Computed values

Crystal & Case & Theory & Remark & Infrared intensity per cell, sum of the two in-plane polarizations [km/mol] \\
\hline
α-quartz SiO2(0001), geminal silanol density 9.7 nm⁻² & band of the bend of OH bonded to Si (3 modes per cell) at the reacting site before the step O-H* + SiMe3(NMe2) → O-SiMe3* + HNMe2, 1.4 nm² surface cell & PBEsol & not checked against measurements; rough, from few k-points & 260 \\
otherwise H-covered Si(110) & band of the rock of CH3 bonded to Ga (the 2nd highest in wavenumber of 3 such; 2 modes per cell) at the reacting site after the step Ga(CH3)3(g) → Ga(CH3)2* + CH3* (at two bonded surface atoms (bare Si and bare Si)), 1.3 nm² cell & PBEsol & not checked against measurements; the product may have lower forms; rough, from few k-points & 52 \\